PBEsol on r2SCAN geometries gives Mg replacing Si in TiSi2 (Fddd) (remark: not checked against measurements) a solution energy of Mg relative to bulk Mg and bulk Si of 1.90 eV.

optB86b-vdW on r2SCAN geometries gives Al replacing N in VN (P-6m2) (rich limits from the elemental reference phases or the onset of spontaneous vacancy formation, neglecting secondary compound phases) (remark: not checked against measurements; a structure wasn't relaxed in its final electronic state) a dissolution energy of Al from bulk Al (V-rich) of 6.70 eV and a dissolution energy of Al from bulk Al (N-rich) of 9.43 eV.

r2SCAN+rVV10 on rescaled r2SCAN geometries gives C trapped at a vacancy in Pt (Fm-3m) (C next to 5 Pt, including the vacancy's formation, C taken from CH4 with release of H2) (remark: not checked against measurements; run without spin, though r2SCAN would give the crystal moments) a solution energy E_sol excluding zero-point energy of 3.47 eV and a solution energy including r2SCAN zero-point energy of 2.91 eV.

r²SCAN gives an extra Al atom in amorphous Pd80Si20 (relaxed from the largest voids, mean over sites) (remark: not checked against measurements; a learned potential made the glass) a dissolution energy relative to bulk Al of -1.33 eV.

optB86b-vdW on r2SCAN geometries predicts that Ag replacing Ni in NiSi (Pnma) (remark: not checked against measurements) has a solution energy of Ag relative to bulk Ag and bulk Ni of 2.42 eV.

RPBE on r2SCAN geometries gives Co on N's site in HfN (Fm-3m) (rich limits set by the pure elements or spontaneous vacancies, ignoring other compounds) (remark: not checked against measurements) a dissolution energy of Co from bulk Co (Hf-rich) of 1.84 eV and a dissolution energy of Co from bulk Co (N-rich) of 2.61 eV.

PBEsol on r2SCAN geometries predicts that Mn replacing Ti in TiAlN2 (I41/amd) (atomically ordered alloy) (remark: not checked against measurements) has a solution energy of Mn relative to bulk Mn and bulk Ti of 3.18 eV.

PBEsol on r2SCAN geometries predicts that Co replacing N in NbN (P-6m2) (remark: not checked against measurements) has a Co impurity formation energy, referenced to bulk Co and N2 of 7.47 eV.

PBE0-D3(BJ) on r2SCAN+rVV10 geometries predicts that one NH3 molecule in hydrogenated amorphous silicon-carbon alloy (a-SiC:H) with 42 at.% H (model composition Si40C44H60) (most favorable site in one cell, center to nearest glass atom 2.15 Å before insertion, shortest contact after insertion 1.98 Å for H–H) (remark: not checked against measurements; the glass is a bond-switching model) has a ΔE_sol (free gas → dissolved state, negative if exothermic) of -0.04 eV.

RPBE on r2SCAN geometries predicts that rhenium interstitial in amorphous Ru50Ta50 (relaxed from the largest voids, site-averaged) (remark: not checked against measurements; a learned potential made the glass) has a dissolution energy relative to bulk Re of 0.39 eV and a saddle-point solution energy of the lowest-barrier hop vs. bulk Re of 1.76 eV.

RPBE on r2SCAN geometries gives the Cu interstitial in MoSi2 (I4/mmm) (remark: not checked against measurements; may not be converged with the cell's size) a dissolution energy of Cu, referenced to bulk Cu of 3.13 eV.

r2SCAN on r2SCAN+rVV10 geometries predicts that one NO molecule in Si32C16O48H32 supercell representing OSG (SiCOH) with one CH2 bridge per three oxygen bridges (most favorable site in one cell, center to nearest glass atom 3.08 Å before insertion, shortest contact after insertion 2.88 Å for N–O) (remark: not checked against measurements; the glass is a bond-switching model; the search can miss sites where the gas takes an electron or reacts) has a ΔE_sol (free gas → dissolved state, negative if exothermic) of -0.11 eV.